Calculated properties

first activated complex in the rupture of the Si-N bond of the SiCN model cluster Si(CH$_{3}$)(NH$_{2}$)$_{2}$-NHSiH$_{3}$ by the combined action of H$_{3}$PO$_{4}$ and H$_{3}$O⁺ in aqueous medium, 3 further explicit waters, etchant at 1 mol/L, its parts already together, associative path; at this point: Si-O forms
functional: B3LYP-D4/C-PCM
silicon–nitrogen separation along the bond to the leaving group: 1.690 Å
imag. freq. (abs. value): 96 cm⁻¹
r(Si–O, forming): 2.345 Å
∠(incoming group···central atom–leaving group): 79 deg

rutile titanium(IV) oxide (space group P4$_{2}$/mnm), Rh dopant on a Ti site
functional: DD-RSH-CAM
remark: a charge may not be stable
photoluminescence linewidth at 300 K for recombination of a conduction-band electron with the defect in charge state 0: 0.63 eV

Si dangling bond (backed by two Si and one Ge) with B in place of the Si near the interface of HfO2/SiO2 on Si0.75Ge0.25(001) strained to Si, 0.5 Å into the Si0.75Ge0.25 from interface 1, the upper (001) face of Si0.75Ge0.25 against SiO2
functional: hybrid DFT (HSE06)
remark: one site in one model; this method missed its lab check
ε(0/-1) − E$_{VBM}$, Si$_{0.75}$Ge$_{0.25}$: 0.73 eV

amorphous SiO2 between Mo(110) electrodes with 1.8 more O per nm², O atom (bonded to 2 Mo at 1.97 to 2.08 Å and 1 La at 2.21 Å; bonded to the added La; 1.3 Å outside the electrode's outer plane) at La on Mo's site (1.6 Å into the amorphous SiO2 from the electrode's outer plane) in a stack
functional: PBEsol ΔSCF on r²SCAN geometries
remark: atoms' shifts narrowly missed their lab check; one small model of the interface; the stack has a lower, rebuilt form; includes a wider rearrangement of the stack; atoms move off their sites; the shift's zero is unsure by a few tenths of an eV
O 1s core-level shift relative to the mean binding energy 3 to 5.5 Å from the metal in defect-free amorphous SiO$_{2}$: -2.09 eV
O 1s ΔBE, initial-state part (ref. mean line 3–5.5 Å from the metal in defect-free a-SiO$_{2}$): 0.06 eV
final-state relaxation contribution to the O 1s BE shift relative to the average for atoms 3 to 5.5 Å from the metal in pristine amorphous SiO$_{2}$: -2.15 eV

inward diffusion of F at the Si-terminated tetragonal MoSi2(112) surface, the most weakly bound atom of an adsorbed layer of 9.7 F atoms/nm² (8 per cell), with the others left on the surface, from its most stable site up to 2.15 Å deep to that 2.15 to 4.3 Å deep
functional: rev-vdW-DF2 + harmonic transition-state theory
remark: not checked against measurements; a whole plane shifted sideways, so it may depend on the slab's size; a lower route may have been missed
decimal logarithm of the rate constant k in reciprocal seconds at 200 °C: -0.3
decimal logarithm of the rate constant k in reciprocal seconds at 300 °C: 2.0
decimal logarithm of the rate constant k in reciprocal seconds at 400 °C: 3.6

amorphous mixed oxide of indium, gallium and zinc in the atomic proportions 1:4:1, O atom (bonded to 1 In and 2 Ga; 3.43 Å from the defect) at an O vacancy (charge +2; the missing O was bonded to 1 In, 2 Ga and 1 Zn; nearest metals Ga at 1.9 Å, Zn at 2.2 Å, In at 2.3 Å, Ga at 2.4 Å and Ga at 3.5 Å)
functional: DFT (r2SCAN)
remark: not checked against measurements; a learned potential made the glass; includes a lasting rearrangement of the glass; without the cell's charged background, about 0.2 eV higher per unit of positive charge; with the core hole its sign may differ
initial-state chemical shift of the O 1s binding energy from its mean in the defect-free film: 0.19 eV
initial-state O 1s core-level binding energy shift relative to the same atom in the defect-free structure: 0.16 eV

freestanding HfO$_{2}$ membrane with (011) faces and 8 cation layers, derived from the centrosymmetric Pbcn polymorph, indexed on a 4.9 × 5.7 × 5.2 Å cell, with 2 H2O taken up on each face per 38 Å² cell
functional: PBEsol on r²SCAN+rVV10 geometries
remark: the same calculation in r2SCAN+rVV10 missed its lab check
E$_{surf}$ (mean of both faces, relative to the crystal and free H2O at 0 K): 0.33 J/m^2
reaction energy per H$_{2}$O taken up by the bare film (negative if exothermic): -1.618 eV

(0001)-oriented α-Al$_{2}$O$_{3}$ with its surface hydroxylated to 15.3 bridging OH per nm², O atom (in CH3AlClO3; bonded to C and O; accepting an H bond from O) of the adsorbed product of the step O-AlMeCl* + O3 → O-AlCl(OOOMe)* (earlier: AlMe2Cl monomer binds at O-H and loses Me as CH4), coverage 0.73 per nm²
functional: r²SCAN ΔSCF on r²SCAN+rVV10 geometries
remark: not checked against measurements; the product may have lower forms; less sure, as electrons probably drifted into a level that the hole pulls down
O 1s binding energy shift relative to O bonded to O in gas-phase O$_{3}$: -4.32 eV
final-state contribution to the O 1s core-level shift relative to O bonded to O in gas-phase O$_{3}$: -2.01 eV

OH-terminated α-cristobalite SiO$_{2}$(101) with 4.9 single Si-OH groups per nm², band of the Mo-N stretch of NH2 bonded to Mo (mixed with the motion of the slab's own bonds; one mode per cell) at the reacting site after the step O-MoOCl3* + NH3 → O-MoOCl2(NH2)* + HCl (earlier: MoOCl4 binds at O-H and loses Cl as HCl), 1.6 nm² cell
functional: DFT (PBEsol)
remark: the product may have lower forms
average length of the stretching bonds: 1.897 Å

InGaZnO$_{4}$ (amorphous, quench rate = 270 K/ps), O atom (neighbours In at 2.06 Å (which has 4 O), In at 2.09 Å (6 O), Zn at 2.14 Å (5 O); 3.47 Å from the defect) at an O vacancy with one H 3.0 Å away (charge 0; as H on metal; the missing O was bonded to 1 In, 1 Ga and 1 Zn; the metals nearest to the vacant site are Zn at 1.7 Å, In at 2.1 Å, Ga at 2.5 Å, Zn at 3.2 Å and Zn at 3.5 Å)
functional: LAK on r²SCAN geometries
remark: a learned potential made the glass; this form is never the stable one in HSE06
atomic s spin population ρ$_{s}$ in the PAW sphere: 0.008 electrons
p contribution to the atom's net spin in its projector augmented-wave (PAW) sphere: 0.118 electrons

adsorbed Fe monomer on ML 1T-PtSe$_{2}$
functional: r²SCAN+rVV10
remark: this method missed its lab check on barriers; may depend on the cell and k-mesh
E$_{a}$ for hopping along the fast-diffusion direction: 0.444 eV

gas-phase proton-transfer reaction SiH$_{2}$(CH$_{3}$)$_{2}$ + H$_{2}$ → SiH$_{3}$CH$_{3}$ + CH$_{4}$
functional: CCSD(T)//ωB97X-D3(BJ)
remark: the same calculation in ωB97M-V missed its lab check on activation energies
enthalpy barrier at 298 K with respect to the free reactants on the singlet potential energy surface: 306.9 kJ/mol